Calculated properties

Compound	Symmetry	Functional	Result
SrLaCrO4	I4mm	r2SCAN+U	quadrupole coupling size (La) 65.7 MHz; highest NQR line (La) 14.1 MHz; field gradient Vzz (Cr) 3.26 ×10²¹ V/m²; field gradient's asymmetry (Cr) 0.00; quadrupole coupling size (Cr) 11.8 MHz; highest NQR line (Cr) 5.92 MHz
AlPSe2S2	P1, triclinic	r2SCAN+rVV10	volume 24.0 Å³/atom
Rb5SiAs3	Pnma, orthorhombic	r2SCAN+rVV10	energy above hull 0.0 meV/atom; cohesive energy 2.59 eV/atom; density 3.71 g/cm³
RbNa2CrO4	I-42m, tetragonal	r2SCAN+U	energy above hull 6 meV/atom; density 3.31 g/cm³